formula & case & method & bond distance of the new Sb-Ge bond in the product state [Å] & bond distance of the new H-Sn bond in the product state [Å] \\
\hline
clean Ge(001)-2×1 & reaction SbH3(g) → SbH2* + H* (dissociative adsorption; SbH2 goes to the Ge atom and H to the Sn atom) at neighbouring atoms of two dimers in one row (bare Ge and bare Sn), 2.56 nm² cell & r2SCAN+rVV10 & 2.65 & 1.72 \\